HSE06 gives orthorhombic PdNi2AgCu2 [Cmmm, #65] (remark: doubtful) a lowest q = 0 optical phonon frequency ν_opt (minus sign if imaginary) of -54.22 cm^-1.

PBEsol predicts that tetragonal YAlSbAsO8 [I-4m2, #119] has a lowest q = 0 optical phonon frequency ν_opt (minus sign if imaginary) of -211.2 cm^-1, an average high-frequency dielectric constant of 4.191, a mean long-wavelength refractive index of 2.047 and a refractive index difference n_e − n_o of 0.190.

r²SCAN predicts that trigonal Al2NP [P3m1, #156] ((0001)-plane biaxial strain: +0.5%) has a lowest q = 0 optical phonon frequency ν_opt (minus sign if imaginary) of 89.34 cm^-1.

PBEsol gives monoclinic MgGa2GeN4 [Pm, #6] a lowest q = 0 optical phonon frequency ν_opt (minus sign if imaginary) of 130.2 cm^-1, an average high-frequency dielectric constant of 5.650 and a mean long-wavelength refractive index of 2.377.

PBEsol predicts that Al5N2P3 [R3m] (-1.6% uniaxial strain along [11-20]) has a lowest q = 0 optical phonon frequency ν_opt (minus sign if imaginary) of 67.35 cm^-1.

PBEsol gives NbCuNi6 [Cmmm] a lowest q = 0 optical phonon frequency ν_opt (minus sign if imaginary) of 93.85 cm^-1.

HSE06 gives cubic LuNbO4 (lutetium orthoniobate) [F-43m, #216] a lowest q = 0 optical phonon frequency ν_opt (minus sign if imaginary) of 55.71 cm^-1.

HSEsol gives rhombohedral CuScAl4O8 [R3m, #160] a lowest q = 0 optical phonon frequency ν_opt (minus sign if imaginary) of 108.0 cm^-1.